First-principles data

GaN (space group P6_3mc) doped with 6.1×10²⁰ cm⁻³ of Sc replacing 1.39% of the Ga atoms, periodic array of neutral dopants, at the undoped r2SCAN lattice, no spin-orbit coupling / TASK on r2SCAN geometries (remark: not checked against measurements) / impurity scattering potential for electrons (rms matrix element times cell volume) at q = 0.40 Å⁻¹ and 0.65 eV from the conduction band edge 37 eV Å³
HfO2/SiO2 on Si0.75Ge0.25(001) strained to Si, Si dangling bond (backed by one Ge, one O and one Si) with added F (charge 0; 0.2 Å into the Si0.75Ge0.25 from the Si0.75Ge0.25/SiO2 interface at the channel's upper face; nearest its centre are F at 0.8 Å, Si at 0.8 Å and O at 2.1 Å) in a stack / PBEsol on HSE06 geometries (remark: atoms' shifts narrowly missed their lab check; one small model of the interface; the alloy is an ordered stand-in) / defect-induced Si 2p core-level binding-energy shift without final-state effects, for an individual atom 3.4 Å from the defect centre -0.06 eV / defect-induced O 1s core-level binding-energy shift without final-state effects, for an individual atom 3.5 Å from the defect centre -0.01 eV / defect-induced Si 2p core-level binding-energy shift without final-state effects, for an individual atom 3.6 Å from the defect centre -0.04 eV / defect-induced Si 2p core-level binding-energy shift without final-state effects, for an individual atom 3.7 Å from the defect centre 0.09 eV / defect-induced initial-state O 1s binding-energy shift averaged over 2 atoms 3.8 Å from the defect center -0.03 eV / defect-induced Si 2p core-level binding-energy shift without final-state effects, for an individual atom 3.8 Å from the defect centre 0.03 eV
amorphous WO3, reaction W-O + NH3 → W-NH2 + H-O of one molecule with one W-O bond, at one 1.94 Å bond picked for a low transition state, with the attacked W bonded to 5 O, and the leaving O to 2 W at an angle of 105° to the bond / r2SCAN on r2SCAN+rVV10 geometries (remark: barely checked against measurements; a learned potential made the glass; other bonds change too; its cells are open ones, with large voids; probably about 0.2 eV too low, to judge by coupled cluster on molecules; the search is unsure in glasses with a metal) / activation energy relative to the molecule's lowest-energy state next to the bond 1.14 eV
Bi3SbTe6 (R-3m), substitutional I impurity at the Te site, an ordered alloy, on the 3a site with 6 Bi neighbours at a mean 3.26 Å / r2SCAN+rVV10 with HSE06 band edges (remark: a further charge may be stable; this method missed its lab check) / maximum stable charge state 1 e / lowest stable charge state q 0.00 e
C (Fd-3m), Mg on C's site next to interstitial C, charge -1, C1 but nearly Cs symmetry, atom: the defect's C, with 4 C and 1 Mg as neighbours / r2SCAN meta-GGA / largest principal self-force constant with all other atoms frozen 56.2 eV/Å² / self-force constant along the middle principal axis with the rest of the lattice frozen 40.8 eV/Å² / lowest eigenvalue of the single-atom Hessian (all other atoms frozen) 37.2 eV/Å²
interstitial O in non-crystalline In-Zn oxide of metal ratio In:Zn = 1:5, at a site where it rests at charge 0 as a peroxide ion, with O bonded to In at 2.16 Å, In at 2.21 Å, and O bonded to Zn at 1.97 Å, Zn at 2.00 Å / HSE06 (relaxed in HSE06) (remark: a learned potential made the glass; not checked against measurements, and a related check on crystals missed; one site in one model; includes a lasting rearrangement of the glass; a lower form of another sort isn't counted) / charge-state transition level (0/−) under the CBM 0.65 eV / charge-state transition level (0/−) referenced to the VBM 1.36 eV
amorphous InGaZnO4 of low density (4.75 g/cm³), O atom (neighbours Ga at 1.87 Å (which has 4 O), In at 2.06 Å (3 O), In at 2.18 Å (5 O); 3.45 Å from the defect) at an O vacancy holding one H (charge 0; as H on metal; the missing O was bonded to 2 In and 1 Zn; nearest metals In at 1.6 Å, Zn at 2.4 Å, In at 2.4 Å, Ga at 3.0 Å and In at 3.7 Å) / r2SCAN meta-GGA (remark: not checked against measurements; a learned potential made the glass; it may ionize in a larger cell; this form is never the stable one in HSE06) / ¹⁷O isotropic hfcc -49.9 MHz / ¹⁷O hyperfine tensor eigenvalue closest to zero -41.2 MHz / ¹⁷O hyperfine coupling Ayy (intermediate-magnitude principal value) -41.4 MHz / ¹⁷O hyperfine tensor eigenvalue of greatest magnitude -67.2 MHz
a shorted capacitor of polar (Pca21) ZrO2 (111) between Ru(0001) electrodes, 6 cation planes thick, hcp Ru strained to fit the film, abrupt single-domain model, polarization counted from cubic fluorite, with 1/2 F added for each outermost cation at its top interface, polarized toward the top interface / RPBE on r2SCAN+rVV10 geometries (remark: not checked against measurements; the film became distorted at an interface; includes any change in the interface's reconstruction) / energy change from the stoichiometric interface (relative to F2 at 0 K, uncorrected) -3.01 eV per F added
bare Nb(110), ordered monolayer of the phosphonic acid C6H7O3P (R-PO(OH)2 → RPO3H* + ½ H2, R = phenyl), 4.34 molecules per nm², 2 per cell / rev-vdW-DF2 / average number of bonds formed with the substrate 3 per molecule / mean bond length between adsorbate O and surface Nb 2.27 Å
initially bare TiN(100), after adding 8.4 Cl per nm², one impact of a neutral 25 eV Ar atom, incident along the normal, on a line that passes 1.36 Å from Cl 2.2 Å above the top and 1.01 Å from N 0.3 Å below the top, slab at 0 K / r2SCAN molecular dynamics (remark: one trajectory, not a mean) / max. recoil energy (target Cl atoms) 5.50 eV
β-gallium sesquioxide, substitutional Ir impurity at the Ga site, on the Ga site with 6 O neighbours at a mean 2.00 Å, net spin 1 μB at charge +1 and 0 μB at charge 0 / DD-r2SCAN (remark: such barriers missed their lab check, and real ones can be far lower) / classical e⁻ capture barrier (CCD curve crossing, q_initial = +1) 0.94 eV / electron capture barrier from Marcus theory (initial charge state +1) 0.94 eV
4H-SiC (P63mc), Si on C's site next to a vacancy of C, on the quasi-cubic site of C and the quasi-cubic site of C, net spin 1 μB at charge -1 and 0 μB at charge -2 / r2SCAN meta-GGA (remark: the same atoms are lower as another defect; it has rearranged away from the named sites; such values missed their lab check) / structural relaxation energy of the q = -1 state from the atomic positions of the q = -2 state 0.46 eV / structural relaxation energy of the q = -2 state from the atomic positions of the q = -1 state 0.72 eV